{"formula": "non-crystalline In–Ga–Zn oxide with [In]:[Ga]:[Zn] = 2:3:1", "case": "O atom (bonded to 3 In and 1 Ga; to 3 In and 1 Zn without the defect; 2.49 Å from the defect) at an O vacancy holding one H (charge +1; as H on metal; the missing O was bonded to 1 In, 1 Ga and 1 Zn; nearest metals In at 1.7 Å, Zn at 2.1 Å, Ga at 2.4 Å, In at 3.2 Å and In at 3.4 Å)", "xc": "HSE06 on r2SCAN geometries", "remark": "such values missed their lab check; a learned potential made the glass; includes a lasting rearrangement of the glass", "¹⁷O quadrupolar coupling constant C_Q [MHz]": -2.91}